Simulation summary

| Compound | Symmetry | Case | Method | Remark | Result |
|---|---|---|---|---|---|
| Sc2Ag3Ga2(110) slab | Cmmm | 12.0 Å thin film | MACE-MPA-0 (machine-learned potential) | - | surface energy 1.07 J/m2 |
| Ta2Pd(100) slab | P4/nmm | 8.2 Å thin film | r²SCAN | - | density of states within about 0.2 eV of the Fermi level 0.875 states/eV per atom |
| GeSi2C3 | Cm | Sb_Si (3-fold site), 1 of 12 replaced | vdW-DF3-opt2 | doubtful: it includes the strain energy of another functional's geometry | substitution energy 3.42 eV |
| PbVAsO6(11-20) slab | P312 | 7.5 Å thin film | HSE06 | - | calculated smallest direct gap 3.220 eV |
| SrScPt2Zn | I-4m2 | (100) surface, 10.4 Å film | HSE06 | - | density of states within about 0.2 eV of the Fermi level 0.321 states/eV per atom |
| AuPb3 | I-42m | - | revTPSS | - | density of states within about 0.4 eV of the Fermi level 0.480 states/eV per atom |
| FeB | Cmcm | As_Fe, 1 of 12 replaced | mTASK | - | density of states within about 0.4 eV of the Fermi level 0.445 states/eV per atom; spin polarisation near the Fermi level -30.63 %; net spin moment of the cell 24.62 μB; largest spin moment on one atom 2.464 μB |
| ZnO2 | Pa-3 | Zr substituting for Zn, 1 in 16 | DD-r²SCANH | - | net spin moment of the cell 2 μB; largest spin moment on one atom 0.230 μB |